compound & space group & system & theory & result & experiment \\
\hline
Mg$_3$P$_2$ (magnesium phosphide) & P-3m1 & +1% (0001) biaxial strain & GGA-PBEsol & a-axis lattice constant 4.178 Å; c 6.439 Å; crystallographic density D$_x$ 2.301 g/cm³; mean nearest-neighbour (NN) spacing 2.596 Å; minimum distance from P to its nearest neighbors 2.536 Å; distance from P to its farthest first-shell neighbor 2.838 Å & unstrained Mg3P2 (cubic, anti-Mn2O3 type, Ia-3): density = 2.06 g/cm³ \\
CdSiCTe & P3m1 & - & GGA-PBEsol & N(E) within ~0.2 eV of E$_F$ 0.278 states/eV per atom; mean Fermi velocity ⟨v$_F$⟩ 3.370 10⁵ m/s & - \\